Task: estimate the transition-state theory on r2SCAN+rVV10 result for the reaction OctSH → C8H17S* + H* (by S-H scission; OctSH = 1-octanethiol) on amorphous HfO2 surface bearing 6.7 OH groups per nm² (in-plane cell area 2.39 nm², pressure of the gas 10 Pa) (remark: this method missed its lab check on sticking probabilities; one patch of a glass that a learned potential made; with estimated vibrations).
Answer: log10 of the prefactor of the reaction from the adsorbed state in s⁻¹ (250 °C) 12.2 and log10 of the rate constant of the reaction from the adsorbed state in s⁻¹ (250 °C) 9.2

Q: What does transition-state theory on r2SCAN+rVV10 give for the reaction [C4H9S]* + SiH2(NEt2)2 → NEt2* + [C4H9S]SiH2(NEt2) (SiH2(NEt2)2 = bis(diethylamino)silane) at a full inhibitor layer of butanethiol (bound by BuSH → C4H9S* + ½ H2; 6.1 per nm²) on clean Cu(111) (in-plane cell area 1.48 nm², pressure of the gas 10 Pa) (remark: not checked against measurements; a surface atom is drawn up, over an unknown barrier; from a constrained structure, not a true saddle; with estimated vibrations)?
A: The log10 of the prefactor of the reaction from the adsorbed state in s⁻¹ (250 °C) is 12.2 and the log10 of the rate constant of the reaction from the adsorbed state in s⁻¹ (250 °C) is -24.1.

Q: What does transition-state theory on r2SCAN+rVV10 give for the reaction Ru(tmm)(CO)3 → Ru(tmm)(CO)2* + CO (Ru(tmm)(CO)3 = tricarbonyl(trimethylenemethane)ruthenium) at a full inhibitor layer of butylphosphonic acid (bound by BuPO3H2 → PC4H10O3* + H*; 2.8 per nm²) on wurtzite CoO(0001) with 5.7 bridging OH per nm² (a model of cobalt's native oxide) (1.40 nm² cell, gas at 10 Pa) (remark: not checked against measurements; with estimated vibrations)?
A: The log10 of the prefactor of the reaction from the adsorbed state in s⁻¹ (250 °C) is 13.0 and the log10 of the rate constant of the reaction from the adsorbed state in s⁻¹ (250 °C) is -10.1.

Q: What does transition-state theory on r2SCAN+rVV10 give for the reaction Hf(NMe2)4 → C8H23HfN4* + H* (by C-H scission, on the surface's metal atoms; Hf(NMe2)4 = tetrakis(dimethylamido)hafnium) at a full inhibitor layer of (dimethylamino)trimethylsilane (bound by SiMe3(NMe2) → SiC3H9* + C2H6N*; 1.2 per nm²) on tungsten (110) surface with an ordered (2×1) oxygen adlayer in three-fold hollows at half-monolayer coverage (in-plane cell area 1.70 nm², pressure of the gas 10 Pa) (remark: not checked against measurements; with estimated vibrations)?
A: The log10 of the prefactor of the reaction from the adsorbed state in s⁻¹ (250 °C) is 8.1.

Q: What does transition-state theory on r2SCAN+rVV10 give for the reaction Ru(PhEt)(Et-chd·H)* + H2 → Ru(Et-chd·H)(H2)* + PhEt (with further changes of bonds, with the co-reactant's H-H bond parted) on hydroxylated monoclinic ZrO2(-111), with 4.5 bridging OH per nm², carrying the product of O-H* + Ru(PhEt)(Et-chd) → O-Ru(PhEt)(Et-chd·H)* (in-plane cell area 1.33 nm², pressure of the gas 10 Pa) (remark: not checked against measurements; a lower path may exist; an unconfirmed saddle; other bonds change too; the saddle may be that of another motion; with estimated vibrations)?
A: The log10 of the prefactor of the reaction from the adsorbed state in s⁻¹ (250 °C) is 11.4 and the log10 of the rate constant of the reaction from the adsorbed state in s⁻¹ (250 °C) is -2.1.

Task: estimate the transition-state theory on r2SCAN+rVV10 result for the reaction Hf(MeCp)2Me(OMe) → HfC13H17O(Cl)* + CH3* (in which the surface's Si-Cl bond parts, with what it took from the surface in brackets; Hf(MeCp)2Me(OMe) = methoxo(methyl)bis(methylcyclopentadienyl)hafnium) on Si(100)-(2×1):Cl with one Cl per dimer atom (in-plane cell area 1.18 nm², pressure of the gas 10 Pa) (remark: this method missed its lab check on sticking probabilities; with estimated vibrations).
Answer: log10 of the prefactor of the reaction from the adsorbed state in s⁻¹ (250 °C) 11.8 and log10 of the rate constant of the reaction from the adsorbed state in s⁻¹ (250 °C) -5.4

Q: What does transition-state theory on r2SCAN+rVV10 give for the reaction Ru(acac)2(CO)2 → Ru(acac)2(CO)* + CO* (Ru(acac)2(CO)2 = bis(acetylacetonato)dicarbonylruthenium) on clean Co(0001) (in-plane cell area 1.47 nm², pressure of the gas 10 Pa) (remark: this method missed its lab check on sticking probabilities; crowded by its periodic images; the adsorbed molecule has a nearly broken bond; with estimated vibrations)?
A: The log10 of the prefactor of the reaction from the adsorbed state in s⁻¹ (250 °C) is 13.9 and the log10 of the rate constant of the reaction from the adsorbed state in s⁻¹ (250 °C) is 3.2.

Q: What does transition-state theory on r2SCAN+rVV10 give for the reaction Ru(tmm)(CO)3 → Ru(tmm)(CO)2* + CO (Ru(tmm)(CO)3 = tricarbonyl(trimethylenemethane)ruthenium) at a full inhibitor layer of butanethiol (bound by BuSH + OH* → C4H9S* + H2O; 4.1 per nm²) on amorphous MoO3 with 4.1 × 10¹⁴ OH/cm² (model of Mo native oxide) (in-plane cell area 1.46 nm², pressure of the gas 10 Pa) (remark: not checked against measurements; an unconfirmed saddle; one patch of a glass that a learned potential made; with estimated vibrations)?
A: The log10 of the prefactor of the reaction from the adsorbed state in s⁻¹ (250 °C) is 14.0 and the log10 of the rate constant of the reaction from the adsorbed state in s⁻¹ (250 °C) is -12.4.

Q: What does transition-state theory on r2SCAN+rVV10 give for the reaction Ru(tmm)(CO)3 → C7H5O3Ru* + H* (by C-H scission; Ru(tmm)(CO)3 = tricarbonyl(trimethylenemethane)ruthenium) at a full inhibitor layer of butylamine (bound by BuNH2 → C4H10N* + ½ H2; 2.5 per nm²) on bare Ru(0001) (1.57 nm² cell, gas at 10 Pa) (remark: not checked against measurements; the inhibitors move aside, over an unknown barrier; with estimated vibrations)?
A: The log10 of the prefactor of the reaction from the adsorbed state in s⁻¹ (250 °C) is 12.5.

Q: What does transition-state theory on r2SCAN+rVV10 give for the reaction Ru(EtCp)* + H2 → RuH(EtCp)* + H* (with that H on an atom that held the fragment) on amorphous Ta2O5 surface with an OH density of 4.7 nm⁻² and chemisorbed O-Ru(EtCp)* formed when Ru(EtCp)(NC4H4) reacts at O-H* and releases pyrrole (in-plane cell area 1.27 nm², pressure of the gas 10 Pa) (remark: not checked against measurements; one patch of a glass that a learned potential made; the slab has a lower form; with estimated vibrations)?
A: The log10 of the prefactor of the reaction from the adsorbed state in s⁻¹ (250 °C) is 12.8 and the log10 of the rate constant of the reaction from the adsorbed state in s⁻¹ (250 °C) is -0.1.

Q: What does transition-state theory on r2SCAN+rVV10 give for the reaction OH* + Si(nBu)(OH)3 → C4H11O3Si* + H2O (Si(nBu)(OH)3 = butyltrihydroxysilane) on amorphous SiO2 with a methylated surface, used as a model of SiOCH, having 2.8 Si-CH3 and 1.4 OH per square nanometer (in-plane cell area 1.45 nm², pressure of the gas 10 Pa) (remark: this method missed its lab check on sticking probabilities; one patch of a glass that a learned potential made; the slab may have a lower form)?
A: The log10 of the prefactor of the reaction from the adsorbed state in s⁻¹ (250 °C) is 12.0 and the log10 of the rate constant of the reaction from the adsorbed state in s⁻¹ (250 °C) is -1.2.

Q: What does transition-state theory on r2SCAN+rVV10 give for the reaction MoO2Cl2 → MoOCl2* + O* at a full inhibitor layer of pinacolborane (bound by HBpin → BC6H12O2* + ½ H2; 2.6 per nm²) on bare Mo(110) (1.54 nm² cell, gas at 10 Pa) (remark: not checked against measurements; from a constrained structure, not a true saddle; the adsorbed precursor is ionized, so this holds only at about one per cell; the top may be a constrained point on the way into the layer; with estimated vibrations)?
A: The log10 of the prefactor of the reaction from the adsorbed state in s⁻¹ (400 °C) is 11.8 and the log10 of the rate constant of the reaction from the adsorbed state in s⁻¹ (400 °C) is 0.8.